Computed values

At the r2SCAN meta-GGA level, LiSr5Si2Bi in Imm2 shows a calculated density of 3.50 g/cc and an E_coh per atom of 3.04 eV/atom.
At the HSEsol level, Li2ZnSiSe4 in Pc shows an enthalpy of formation of -1.0 eV/atom.
According to r2SCAN meta-GGA, Li2AgF6 in P21/c has a calculated density of 3.94 g/cc and an E_coh per atom of 3.23 eV/atom.
At the r2SCAN+D4 level, N2S3O5 in Cm shows an enthalpy of formation of -0.6 eV/atom.